DFT results

Formula, Space group, System, Method, Remark, Highest optical phonon frequency at Γ [cm^-1]
GaAlSbBi, "P3m1, No. 156", (0001)-plane biaxial strain: +1.5%, PET-OMat-S (machine-learned potential), without LO-TO splitting, 288